| crystal | space group | system | method | result | experimental value |
|---|---|---|---|---|---|
| γ-lithium aluminate | - | Cd_{Li} center, 25% Cd-doped | DFT-PBEsol | lattice constant a 5.312 Å; lattice constant c 6.543 Å; mean distance from the doped site to its 4 nearest neighbours 2.336 Å; change in volume per atom 10.00 % | - |
| TaTe4W | No. 187 | Nb_{W} center, substitution level 1/4 | rev-vdW-DF2 | lattice constant a 3.623 Å; lattice constant c 13.83 Å; mean distance from the doped site to its 6 nearest neighbours 2.788 Å; change in volume per atom 0.001 % | - |
| GaInO3 | No. 155 | - | DFT-PBEsol | lattice constant a 5.278 Å; lattice constant c 13.90 Å | - |
| β-germanium nitride | - | O_{N} center (site 1 of 2), 3.12% O-doped | DFT-PBEsol | lattice constant a 8.075 Å; lattice constant c 3.098 Å; mean distance from the doped site to its 3 nearest neighbours 1.921 Å; change in volume per atom 0.943 % | - |
| NaCl-type indium monoselenide | - | - | DFT-PBE | lattice constant a 5.909 Å; density 6.239 g/cm³; mean distance to the nearest neighbour 2.954 Å; shortest distance between two atoms 2.954 Å | InSe (phase not stated): density 5.55 g/cm³ |
| Ge4Si3C | P3m1 | Sn substituting for Ge (site 3 of 4), 1 in 16 | DFT-r2SCAN | lattice constant a 3.776 Å; lattice constant c 12.48 Å; mean distance from the doped site to its 4 nearest neighbours 2.486 Å; change in volume per atom 2.068 % | - |
| Al3InAsSb3 | R3m | - | DFT-PBEsol | lattice constant a 8.654 Å; lattice constant c 10.63 Å; density 4.596 g/cm³; mean distance to the nearest neighbour 2.587 Å; shortest distance between two atoms 2.516 Å | - |
| PbSiSn2 | No. 11 | - | DFT-r2SCAN | lattice constant a 7.860 Å; lattice constant b 4.473 Å; lattice constant c 7.864 Å | - |
| BaO5Sr4 | No. 71 | - | DFT-PBEsol | lattice constant a 3.673 Å; lattice constant b 5.213 Å; lattice constant c 18.46 Å | - |
| GeSeSn4Te4 | No. 8 | In_{Sn} center (site 4 of 4), substitution level 1/12 | DFT-PBEsol | lattice constant a 7.508 Å; lattice constant b 4.330 Å; lattice constant c 17.96 Å; mean distance from the doped site to its 6 nearest neighbours 3.140 Å; change in volume per atom -0.686 % | - |
| GeMoSi3W | No. 99 | - | DFT-PBEsol | lattice constant a 3.227 Å; lattice constant c 7.921 Å; density 8.792 g/cm³; mean distance to the nearest neighbour 2.596 Å; shortest distance between two atoms 2.563 Å | - |
| CaF4Mg | No. 123 | Si_{Ca} center, substitution level 1/4 | DFT-PBE | lattice constant a 3.694 Å; lattice constant c 5.316 Å; mean distance from the doped site to its 8 nearest neighbours 2.315 Å; change in volume per atom -0.711 % | - |